Simulation summary

* SnF₄(001) facet, top Sn atom (originally bonded to 6 F) carrying 1 en (en = ethylenediamine), cell area 1.65 nm²: r2SCAN+rVV10 Bader charge on Sn 2.68 e, total Bader charge on the ligands 0.48 e, Δz of the Sn atom (positive outward) 0.29 Å, shortest Sn-surface bond distance, d_min 2.05 Å, number of bonds anchoring the tin atom to the surface that remain 4